At the HSE06//r2SCAN+rVV10 level, a rearranged form of amorphous SiO2 with free OH, after adsorbing 5.5 HF per nm² (1.45 nm² cell) (remark: a rebuilt layer, which a real surface needn't reach; one patch of a glass that a learned potential made) shows a shift of the vacuum level from the unmodified surface (against the potential deep in the slab) of 0.58 eV. At the r2SCAN level, ZnTe (F-43m) with Li replacing 1.56% of the Zn atoms (2.8×10²⁰ cm⁻³) (periodically arranged neutral dopants, cell fixed to the undoped r2SCAN+rVV10 one) (remark: not checked against measurements) shows a mean linear lattice strain if the cell were freed of -0.013 %, a linear lattice strain per dopant density of -0.47 Å³ and a calculated change in the band gap from the dopants' lattice strain alone of 0.002 eV. At the level of a mean-field microkinetic model on rev-vdW-DF2 (worse than guessing on published processes), Ir growth on Ir(100) by thermal ALD with alternating Ir(CH2CHCHCH2)Cp and NH3 pulses (doses: 10 Pa for 2 s then 100 Pa for 10 s, with 5 s purges) (remark: this model missed its lab check; the model has no sink for the precursor's carbon, so any that stays limits growth; rests on which adsorbates are assumed to crowd each other; the precursor may go on decomposing, so the real window may end far lower; the film may be impure) shows a lowest temperature of the ALD window (scanned from 50 to 400 °C) of 375 °C. According to HISS, oxygen-vacancy–sulfur complex near the interface of an amorphous SiO2 film on amorphous InGaZnO4 (in the amorphous SiO2, 1.6 Å away from interface 1) (remark: one site in one model; not checked against measurements) has a passivation reaction energy (negative if exothermic) exchanging atoms with orthorhombic S8 (Fermi level at mid-gap of amorphous InGaZnO4) of 1.65 eV and a passivation reaction energy (negative if exothermic) from H2S, releasing H2 (Fermi level at mid-gap of amorphous InGaZnO4) of 2.14 eV. According to r2SCAN+rVV10, I41/amd TiO2 (anatase) as a freestanding (101) slab 6 cation layers thick ((2×1) surface supercell, unpassivated, 2 Y_Ti + 1 V_O per 39 Å², dopants in the top cation layer) (remark: not checked against measurements) has a mean effective coordination number of Y of 4.85, a mean bond length of Y of 2.229 Å, a mean Bader charge of Y of 2.24 e, a shortest distance from Y to Y of 3.76 Å, a shortest distance from Y to O vacancy of 0.64 Å and a mean change in the bond vectors far from the dopants of 0.02 Å. At the HISS level, Bi on Y's site in cubic Y2O3 (space group Ia-3) (on the Y site with 6 O neighbours at a mean 2.28 Å, net spin 0 μB at charge -2 and 1 μB at charge -3, in a metastable form at charge -3) (remark: one charge is never the lowest (negative U); the host also self-traps holes; such values missed their lab check) shows a vertical emission energy if radiative (hole capture at charge -3) of 4.74 eV. At the r2SCAN-D4//ωB97X-D3(BJ) level, gaseous Ti(OMe)4(OMe2) (name: (dimethyl ether)tetramethoxotitanium) (remark: not checked against measurements) shows a vertical ionization energy of 8.40 eV, an adiabatic ionization energy of 7.88 eV, an adiabatic electron affinity of 0.02 eV and an anion vertical detachment energy of 0.62 eV. According to HISS, an As vacancy with added F near the interface of pseudomorphic In0.5Ga0.5As on InP(001) (0.8 Å into the In0.5Ga0.5As from interface 1) (remark: one site in one model; not checked against measurements) has a binding energy (positive if bound) relative to a free F atom (charge +2 before and after) of 5.56 eV, a binding energy (positive if bound) relative to a free F atom (charge +1 before and after) of 4.50 eV, a binding energy (positive if bound) relative to a free F atom (Fermi level at the VBM of In0.5Ga0.5As) of 5.29 eV and a binding energy (positive if bound) relative to a free F atom (Fermi level at mid-gap of In0.5Ga0.5As) of 4.88 eV. According to ωB97M-V/SMD//B3LYP-D4, the first intermediate in the aqueous cleavage of the Si-N bond of Si(NH2)2(OH)-N(SiH3)2 (a cluster model of silicon nitride) by two HF (3 further explicit waters, etchant at 1 mol/L, its parts already together, associative path; at this point: adduct) has a Si-N Wiberg bond order (bond to the leaving group) of 0.67, an intrinsic atomic orbital charge on the central Si of 1.81 e, an intrinsic atomic orbital charge on the leaving N of -1.34 e and a Si-F Wiberg bond order (new bond) of 0.50. At the r2SCAN ΔSCF on r2SCAN+rVV10 geometries level, an N atom (bonded to 2 C and Si, and to Hf of the surface) of intact adsorbed SiMe3(NMe2) on HfO2(001) (monoclinic, clean surface) (areal coverage of 0.95 per square nanometer) (remark: its lab check passed, but had no case like this; the surface is metastable, as it has a lower form; a bond of the surface opens) shows a core-level N 1s binding energy (from the vacuum level of the adsorbate-free surface, calibrated to one measured line) of 405.02 eV. According to r2SCAN+rVV10, a bilayer of HfSSe (Se-Hf-S from the bottom) on SnS2 sliding from AbC AbC to AbC BcA stacking (sites lettered from the bottom, anions in capitals, strained to a common lattice) (remark: not checked against measurements) has a lattice constant of 3.671 Å, a biaxial strain of the SnS2 layer of 0.43 %, a biaxial strain of the HfSSe (Se-Hf-S from the bottom) layer of -0.43 %, a magnitude of the electrostatic potential step across a lone HfSSe layer on this lattice of 0.047 V, a change in the electrostatic potential step (vacuum above minus below) of 42.5 mV and a switchable 2D polarization (half the magnitude of the change in the vertical dipole per area) of 0.188 pC/m. According to HSE06 (relaxed in HSE06), interstitial O in non-crystalline Ga-Zn oxide of metal ratio Ga:Zn = 2:1 (average over sites) (remark: a learned potential made the glass; not checked against measurements, and a related check on crystals missed) has a transition level below conduction band (0/-1) of 1.28 eV, a transition level below conduction band (-1/-2) of 2.00 eV, a transition level above valence band (0/-2) of 1.46 eV, a transition level above valence band (0/-1) of 1.82 eV and a transition level above valence band (-1/-2) of 1.11 eV. According to r2SCAN ΔSCF, a Ga atom (neighbours O at 1.78, 1.80, 1.87 and 1.90 Å; nearest metal Ga at 2.99 Å; 2.41 Å from the defect) at interstitial H (charge +1; as a hydroxyl; nearest metals Ga at 2.4 Å, Ga at 2.4 Å, Ga at 2.8 Å, Ga at 3.0 Å and Ga at 3.3 Å) in Ga2O3 in the amorphous state (remark: not checked against measurements; a learned potential made the glass; without the cell's charged background, about 0.2 eV higher per unit of positive charge) has a core-level Ga 2p binding-energy shift (relative to its element's mean in the defect-free film) of 0.40 eV. At the CCSD(T) with measured sublimation enthalpies level, the reaction Pt(MeCp)(CH3)3(g) + CH3CH2OH(g) → Pt(s) + cyclo[C(CH2)CHCHCHCH](g) + CH3CHO(g) + 3 CH4(g) shows a reaction enthalpy at 298 K of -1.30 eV. According to PBEsol on HSE06 geometries, the complex formed by substitutional Hf on the Al site and substitutional Ge on the Al site (HfAl–GeAl) in corundum (Al2O3) (charge -1, spin 1/2, about C3 symmetry, nucleus: O with 3 Al at 1.81 to 1.91 Å and 1 Ge at 2.01 Å, 2.01 Å from the atom with the most spin, mean of 3 alike) has an isotropic ¹⁷O hyperfine coupling a of -41.9 MHz, an axial ¹⁷O hyperfine coupling b (A∥ = a + 2b) of -9.06 MHz, a quadrupole coupling eQVzz/h of ¹⁷O of -1.79 MHz and a net spin on the atom (in its Voronoi cell) of 0.062 electrons. According to rev-vdW-DF2, the reaction Rh(MeCp)(chd)* → Rh(MeCp)* + chd* on Rh(111) precovered with 5.7 NH per nm² (1.57 nm² cell, chd: 1,3-cyclohexadiene) (remark: this method missed its lab check on clean surfaces' barriers; DFT didn't follow the whole path) has an activation barrier from the adsorbed reactant of 1.45 eV and an energy of the transition state relative to the gas-phase reactant of 0.60 eV. According to rev-vdW-DF2, hydrogen in-diffusion at the Mo/Si-terminated tetragonal MoSi2(110) surface (H areal density 1.9 nm⁻², initial state: most stable surface site, final state: most stable subsurface site no deeper than 2.15 Å) (remark: not checked against measurements) has an overall barrier (without zero-point energy) of 1.31 eV, a zero-point correction to the barrier of 0.04 eV and a rate prefactor (300 °C) of 3.3e+12 s⁻¹. At the r2SCAN+rVV10 on r2SCAN geometries level, (100) cleavage with Fe replacing Mo atoms at the fracture plane in Mo (space group Im-3m, No. 229) (2.52 Fe atoms/nm² (1 per 4 primitive surface cells), charge-neutral supercell, cleaved between atomic layers 1.58 Å apart) (remark: not checked against measurements; r2SCAN probably overstates the clean faces' magnetism) shows a change in the rigid work of separation per Fe atom (from the pure crystal's) of -1.07 eV, a peak traction (in rigid separation, estimated at r2SCAN's peak opening) of 43.1 GPa and a relative change in the peak traction (from the pure crystal's, estimated at r2SCAN's peak opening) of -3.5 %. At the HSE06 level, the Si vacancy near the interface of a SiO2 layer on 4H-SiC(11-20) (in 4H-SiC, 5.3 Å from interface 1, site coordinated by 4 C) (remark: one site in one model; the defect moves or rebonds away from this site; this method missed its lab check) shows an effective correlation energy U (charge +1) of 0.76 eV, an effective correlation energy U (charge 0) of -0.07 eV and an effective correlation energy U (charge -1) of 0.43 eV. At the binary-encounter-Bethe (BEB) theory on G0W0 levels//ωB97X-D3(BJ) level, gaseous AlCl2(OH2) (name: aquadichloroaluminium) (remark: not checked against measurements) shows an electron-impact ionization rate coefficient (Maxwellian electrons, kT = 2 eV) of 5.3e-16 m³/s, an electron-impact ionization rate coefficient (Maxwellian electrons, kT = 3 eV) of 3.6e-15 m³/s, an electron-impact ionization rate coefficient (Maxwellian electrons, kT = 5 eV) of 2.1e-14 m³/s and an electron-impact ionization rate coefficient (Maxwellian electrons, kT = 10 eV) of 9.8e-14 m³/s. According to r2SCAN, an O atom (bonded to 2 In, 1 Ga and 1 Zn; 3.99 Å from the defect) at interstitial H (charge +1; as a hydroxyl; nearest metals Zn at 2.5 Å, In at 2.6 Å, In at 2.7 Å, Zn at 2.9 Å and In at 3.1 Å) in amorphous oxide with a metal composition of In:Ga:Zn = 2:1:2 (remark: not checked against measurements; a learned potential made the glass; without the cell's charged background, about 0.2 eV higher per unit of positive charge; with the core hole its sign may differ) has an initial-state O 1s binding-energy shift (relative to its element's mean in the defect-free film) of 0.28 eV and an initial-state O 1s binding-energy shift (relative to the same atom without the defect) of 0.04 eV. At the r2SCAN level, an O atom (bonded to 3 In and 1 Ga; to 2 In and 1 Ga without the defect; 2.34 Å from the defect) at an O vacancy with one H 4.3 Å away (charge -1; as H on metal; the missing O was bonded to 2 In and 1 Ga; the metals nearest to the vacant site are In at 1.8 Å, In at 2.0 Å, In at 2.2 Å, In at 2.3 Å and In at 3.8 Å) in amorphous In-Ga mixed oxide with a molar In-to-Ga ratio of 2:1 (remark: not checked against measurements; a learned potential made the glass; it may ionize in a larger cell; metals trap two of the electrons, and in HSE06 such forms are almost never as stable as charge +1; without the cell's charged background, about 0.2 eV higher per unit of positive charge; with the core hole its sign may differ) shows an initial-state O 1s binding-energy shift (relative to its element's mean in the defect-free film) of -0.42 eV and an initial-state O 1s binding-energy shift (relative to the same atom without the defect) of -0.31 eV. According to r2SCAN+rVV10, the band of the Ga-O stretch of OH bonded to Ga (mixed with the torsion of OH bonded to Ga; 10 modes per cell) on GaN(0001), with OH on three in four of the top Ga atoms and H2O on the rest (1.0 nm² cell) (remark: the slab has an unscreened polarization field) has a harmonic wavenumber (intensity-weighted mean) of 600 cm-1 and a harmonic wavenumber with D in place of H of 561 cm-1. According to ωB97X-D3(BJ), gaseous Cu(cod)Cl (cod: 1,5-cyclooctadiene) has a dipole moment of 7.66 D. At the rev-vdW-DF2 level, the loss of one H atom from adsorbed HCOOH to the Ru(10-15) surface, leaving COOH* and H*, at a C2H5 precoverage of 5.9 per nm² (slab cell with a surface area of 1.35 nm²) (remark: this method missed its lab check on clean surfaces' barriers; the layer rearranges into a higher form than its reference, and a lower one may exist; the layer has a lower arrangement that the search missed; the search may have missed a lower arrangement of the layer) shows an activation barrier from the adsorbed reactant of 0.70 eV. At the ωB97X-D3(BJ) level, the gas-phase oxidative addition Ru(acac)2(CO) + CH3CH2I → Ru(C2H5)(acac)2I(CO) (acac: acetylacetonate) (remark: the path may end in a higher isomer of the product) shows a C-I distance (broken bond, in the product) of 4.35 Å, a C-I Mayer bond order (broken bond, in the product) of 0.00, a Ru-C distance (new bond in the product) of 2.23 Å, a Ru-C Mayer bond order (new bond in the product) of 0.77, a Ru-I distance (new bond in the product) of 2.66 Å and a Ru-I Mayer bond order (new bond in the product) of 0.94. At the PBEsol on r2SCAN geometries level, Pd migration by the vacancy mechanism in Mo3Si (space group Pm-3n) (on Mo's site, paired with a vacancy of Mo, rich limits set by the pure elements or spontaneous vacancies, ignoring other compounds) (remark: the same calculation in r2SCAN missed its lab check; an upper bound; diffusion in real samples may be far faster) shows an activation energy of diffusion with equilibrium vacancies (Mo-rich) of 4.27 eV and an activation energy of diffusion with equilibrium vacancies (Si-rich) of 3.78 eV. At the r2SCAN level, AlN (space group F-43m, No. 216) (stretched along [110], otherwise unconstrained) shows a strain energy (at 15% tensile strain) of 171.9 meV/atom, a strain energy (at 17.5% tensile strain) of 218.1 meV/atom, a strain energy (at 18.6% tensile strain) of 238.5 meV/atom and a strain energy (at 20% tensile strain) of 263.9 meV/atom. According to PBEsol ΔSCF on HSE06 geometries, an O atom (bonded to 1 Zn at 1.93 Å and 2 Hf at 2.00 to 2.16 Å; 3.5 Å from the defect's centre; 1.2 Å into the amorphous HfO2 from the interface) at an O vacancy (charge +2; 2.0 Å into the amorphous InGaZn4O7 from the interface) in a stack of amorphous HfO2/amorphous InGaZn4O7 heterostructure (remark: atoms' shifts narrowly missed their lab check; one small model of the interface; includes a wider rearrangement of the stack; atoms move off their sites) has a core-level O 1s binding-energy shift (relative to the same atom without the defect) of 1.12 eV, an initial-state part of the O 1s shift (relative to the same atom without the defect) of 1.12 eV and a final-state (screening) part of the O 1s shift (relative to the same atom without the defect) of 0.00 eV. At the r2SCAN+rVV10 level, a single Cu adatom on Ge-substituted Al(111) (Ge in 1/4 of the top layer) (remark: the added element's arrangement is assumed) shows a distance to the nearest Al atom (at the easiest hop's saddle) of 2.34 Å, a height above the clean surface's outermost atom (at the easiest hop's saddle) of 1.57 Å and a magnitude of its Hirshfeld spin moment (at the easiest hop's saddle) of 0.00 μB. According to PBEsol ΔSCF on r2SCAN+rVV10 geometries, a C atom (in C8H21N3Ta; bonded to 3 H and C; one of 5 alike) of the adsorbed product of the step N-Ta(NtBu)(NEt2)2* + NH3 → N-Ta(NtBu)(NH2)(NEt2)* + HNEt2 (earlier: Ta(NtBu)(NEt2)3 binds at N-H and loses NEt2 as HNEt2) on β-Si3N4(0001) slab terminated by 6.0 NH2 and 6.0 NH per square nanometer of surface (areal coverage of 0.67 per square nanometer) (remark: not checked against measurements; the product may have lower forms) has a core-level C 1s binding-energy shift (relative to C bonded to 3 H and C in gaseous Ta(NtBu)(NEt2)3, C-C 1.53 Å) of -0.70 eV. According to CCSD(T)//ωB97X-D3(BJ), the gas-phase dissociative electron attachment e⁻ + YEt2(OH) → YEt(OH) + C2H5⁻ (remark: not checked against measurements) has a thermochemical threshold energy at 0 K of 2.95 eV.